Simulation summary

Formula	Case	Functional	Remark	Result
hydroxylated α-cristobalite SiO2(101) with 4.9 single silanols per nm²	reaction O-Mo(NtBu)2(NMe2)* + H2O → O-Mo(NtBu)2(OH)* + HNMe2 (co-reactant's ligand exchange; following O-H* + Mo(NtBu)2(NMe2)2 → O-Mo(NtBu)2(NMe2)* + HNMe2; the grafted Mo is bonded to one O of the surface), A = 1.63 nm² per surface cell	transition-state theory on HSE06-D3(BJ)//r2SCAN+rVV10	r2SCAN+rVV10 missed its lab check on barriers; the products lie above the transition state	log₁₀ of the first-order rate constant for reaction from the adsorbed state, in s⁻¹, at 300 °C 7.2; log₁₀ of the first-order rate constant for reaction from the adsorbed state, in s⁻¹, at 400 °C 7.9
otherwise hydrogen-covered Si0.5Ge0.5(001)-(2×1) surface	reaction Cl* + H* → HCl(g) (recombinative desorption) at neighbouring atoms of two dimers in one row (Si-Cl and Si-H), A = 2.46 nm² per surface cell	transition-state theory on r2SCAN+rVV10	this method missed its lab check on barriers; one random arrangement of the alloy; the products lie above the transition state	log10 of the rate constant in s⁻¹ at 400 °C -8.3; log10 of the rate constant in s⁻¹ at 600 °C -3.1; log10 of the rate constant in s⁻¹ at 800 °C 0.1; log10 of the rate constant in s⁻¹ at 1000 °C 2.3
H/Si(110) surface, H-covered everywhere but the reaction site	reaction SnH4(g) → SnH3* + H* (dissociative adsorption) at two bonded surface atoms (bare Si and bare Si), A = 1.25 nm² per surface cell	transition-state theory on HSE06-D3(BJ)//r2SCAN+rVV10	r2SCAN+rVV10 missed its lab check on barriers	log₁₀ of the first-order rate constant for reaction from the adsorbed state, in s⁻¹, at 400 °C 11.5; log₁₀ of the first-order rate constant for reaction from the adsorbed state, in s⁻¹, at 600 °C 11.6; log₁₀ of the first-order rate constant for reaction from the adsorbed state, in s⁻¹, at 800 °C 11.7; log₁₀ of the first-order rate constant for reaction from the adsorbed state, in s⁻¹, at 1000 °C 11.8
Ge(001)-(2×1):H surface, apart from the reacting sites	reaction PH2C(CH3)3(g) → PHC(CH3)3* + H* (dissociative adsorption) at the two atoms of one dimer (bare Ge and bare Ge), A = 2.56 nm² per surface cell	transition-state theory on RPBE//r2SCAN+rVV10	r2SCAN+rVV10 missed its lab check on barriers	log₁₀ of the first-order rate constant for reaction from the adsorbed state, in s⁻¹, at 300 °C 7.0; log₁₀ of the first-order rate constant for reaction from the adsorbed state, in s⁻¹, at 400 °C 7.9; log₁₀ of the first-order rate constant for reaction from the adsorbed state, in s⁻¹, at 500 °C 8.6
hydroxylated α-Al2O3 substrate, (0001) face, bridging OH site density 15.3 nm⁻²	reaction O-H* + (O)2AlEt* → (O)3Al* + C2H6 (later ligand exchange; following O-H* + AlEt3 → O-AlEt2* + C2H6 and then O-H* + O-AlEt2* → (O)2AlEt* + C2H6; the grafted Al is bonded to one Al, two O and one OH of the surface), A = 1.37 nm² per surface cell	transition-state theory on rev-vdW-DF2//r2SCAN+rVV10	r2SCAN+rVV10 missed its lab check on barriers	log10 of the rate constant in s⁻¹ at 100 °C -12.2; log10 of the rate constant in s⁻¹ at 200 °C -7.1; log10 of the rate constant in s⁻¹ at 300 °C -3.7; log10 of the rate constant in s⁻¹ at 400 °C -1.4